Computed values

r2SCAN predicts that triclinic K2Nb3F9 [#2] has a bulk modulus K of 19 GPa.
r²SCAN+rVV10 predicts that Ca5VO6 [C2/m] has a site magnetic moment (max.) of 2.24 μ_B, a saturation magnetisation μ_0M_s of 0.00 T and a magnetic energy difference ΔE = E_other − EFM (lowest-energy other order) of -12 meV per magnetic atom.
r²SCAN+rVV10 gives orthorhombic CsLuZnSe3 [#63] (elements: metals) a lowest formation energy of an AB + BA antisite defect pair of 2.14 eV.
r²SCAN+rVV10 predicts that La4As2O [I4/mmm] (remark: the magnetic order is undecided) has a net magnetic moment μ of 0.15 μB/atom.
r2SCAN predicts that orthorhombic BaNiSi2 [#59] has a shear modulus of 30 GPa and an E-modulus of 79 GPa.
r²SCAN+rVV10 predicts that monoclinic Ag2HgSiTe3S [#8] has a calculated Eg^dir of 0.67 eV.
r²SCAN+rVV10 gives orthorhombic Ba2F5(130) [#72] a surface energy of 0.52 J/m^2.
r2SCAN gives monoclinic tricadmium tellurate [#14] a calculated Eg^dir of 1.37 eV.
derived from a search for surface states (r²SCAN+rVV10) gives tetragonal Ag2BeSnS4 [#121] (remark: may differ on a face or cut of like energy) a surface-to-bulk band gap ratio (semilocal DFT) of 100 %.
r²SCAN+rVV10 gives D0a NbPt3 a bulk modulus K of 282 GPa.
PBEsol gives hexagonal WC [P-6m2] a formation enthalpy of -0.24 eV/atom. In the lab, it shows a formation enthalpy of -41 kJ/mol (simple hexagonal metal sublattice, 298 K).
LDA gives orthorhombic Hf2Pd2Au [#63] a bulk modulus K of 179 GPa.
r2SCAN gives hexagonal Gd3CdAlS7 [#173] a bulk modulus K of 59 GPa.
r2SCAN predicts that orthorhombic Mn2GaB2 [#65] has a formation enthalpy of -0.29 eV/atom.
RPBE predicts that the (103) surface of TlSn2Se3 [Immm] has a work function Φ of 4.20 eV.
r2SCAN gives triclinic Ba24CoMo7O48 [#2] (remark: the magnetic order is undecided) a site magnetic moment (max.) of 1.77 μ_B, a saturation magnetisation μ_0M_s of 0.03 T and a magnetic energy difference ΔE = E_other − EFM (lowest-energy other order) of 0.0 meV per magnetic atom.